Q: What does GGA-PBEsol give for HfO<sub>2</sub> in the tetragonal P42/nmc structure with Y replacing 6.25% of the cations, charge-balanced by vacancies on 1.56% of the O sites (clamped to the polar phase's (001) plane at +1% biaxial strain, in its own lowest orientation, one quasi-random Hf30Y2O63 cell) (remark: the same calculation in r2SCAN+rVV10 missed its lab check; the tetragonal cell is distorted, and is tetragonal only on average)?
A: The average low-frequency dielectric constant at constant strain is 29.4, the strain-clamped static relative permittivity normal to the film, fourfold axis perpendicular to the film normal is 29.4, the smallest principal component of the clamped static dielectric tensor is 18.2, the ε<sub>2</sub>^S (static, ε<sub>1</sub>^S ≤ ε<sub>2</sub>^S ≤ ε<sub>3</sub>^S, principal values) is 28.8 and the ε<sub>max</sub>^S (static, largest principal value) is 41.1.